First-principles data

low-density amorphous structure of InGaZnO4 at 5.53 grams per cubic centimetre, O atom (bonded to 2 Ga and 1 Zn; 3.33 Å from the defect) at an O vacancy holding one H (charge -1; as H on metal; the missing O was bonded to 1 Ga and 3 Zn; nearest metals Zn at 2.0 Å, Ga at 2.2 Å, Zn at 2.5 Å, Zn at 2.5 Å and Zn at 2.7 Å); r2SCAN (remark: not checked against measurements; a learned potential made the glass; it may ionize in a larger cell; metals trap two of the electrons, and in HSE06 such forms are almost never as stable as charge +1; without the cell's charged background, about 0.2 eV higher per unit of positive charge; with the core hole its sign may differ); initial-state O 1s binding energy relative to the average for oxygen in the defect-free film 0.23 eV; initial-state O 1s core-level shift (CLS) from the same atom's binding energy in the pristine structure -0.08 eV
amorphous-phase In2O3, O atom (bonded to 3 In; 3.18 Å from the defect) at an O vacancy (charge 0; the missing O was bonded to 4 In; nearest metals In at 1.6 Å, In at 1.8 Å, In at 2.4 Å, In at 2.5 Å and In at 3.7 Å); r2SCAN (remark: not checked against measurements; a learned potential made the glass; with the core hole its sign may differ); initial-state O 1s binding energy relative to the average for oxygen in the defect-free film 0.05 eV; initial-state O 1s core-level shift (CLS) from the same atom's binding energy in the pristine structure 0.06 eV